First-principles data

C12H10O12Pb3 [C2/c]
functional: r2SCAN+rVV10
average Bader volume of Pb: 23.5 Å3
average Bader volume of H: 5.6 Å3
average Bader volume of C: 6.1 Å3
average Bader volume of O: 15.0 Å3

Ca5NbN4F2 [Amm2]
functional: r²SCAN
mean Bader effective charge QB of Ca: 1.45 e
mean Bader effective charge QB of Nb: 2.24 e
mean Bader effective charge QB of N: -1.83 e